DFT results

Sc2SeTe2, sheet
functional: DFT-PBEsol
remark: doubtful
electron affinity: 4.79 eV

Bi$_5$SbS$_9$, 2D form
functional: HSE03
electron affinity: 5.22 eV

K2TeO3 (space group P-3), -1.5% biaxial strain in the (0001) plane
functional: DFT-PBEsol
static dielectric constant: 7.0

indium monosulfide, 2D form
functional: DFT (r2SCAN)
ionization energy: 6.62 eV